Calculated properties

Within rev-vdW-DF2, RuCp2 adsorbed on bare Rh(111) (coverage 1.01 per nm², intact) (remark: partly dissociated, with a bond stretched by over 18%; at best metastable, as a reacted form is lower in r2SCAN+rVV10) is found to have a shortest Ru_ads–Rh_surf bond distance of 2.48 Å.